DFT results

[LDA] Co1 Cu1 Ni1 (space group P3m1), +0.75% biaxial strain parallel to (10-10): calculated band gap Eg = 0.00 eV
[PBE] Ge6 S1 Se2 Te3 (space group C2), +1% biaxial strain parallel to (001): calculated band gap Eg = 0.19 eV
[GW (G₀W₀@PBE)] CsGaF4 (space group I-4m2): calculated band gap Eg = 9.65 eV
[LDA] Nb3 Re1 S4 Se4 (space group P3m1), at p = 4 GPa: calculated band gap Eg = 0.00 eV